{"formula": "PtCu5Au6", "sg": "Immm", "xc": "r²SCAN", "lightness in the CIE L*a*b* color space": 83, "CIELAB red-green coordinate a*": 0.00, "CIELAB yellow-blue coordinate b*": 9, "C*": 9}